Compound, Space group, System, Method, Result
CrWN2, #25, biaxially strained by -1.6% in the (001) plane ({10-10} in parent hexagonal indices), PBEsol, density of states within about 0.4 eV of the Fermi level 0.613 states/eV per atom
Heusler Co2MnGa, -, "Mo substituting for Mn, sublattice concentration 1/8", r²SCAN, lattice constant a 5.703 Å; mean distance from the doped site to its 8 nearest neighbours 2.458 Å; change in volume per atom 1.361 %